First-principles data

RuSi in Pm-3m, in uniaxial strain normal to (111), lateral lattice held | r²SCAN (remark: past the first instability in r2SCAN) | tensile Cauchy stress σ at a strain of 63% 33.6 GPa | tensile Cauchy stress σ at a strain of 66% 33.5 GPa | tensile Cauchy stress σ at a strain of 69% 33.4 GPa | tensile Cauchy stress σ at a strain of 72% 33.2 GPa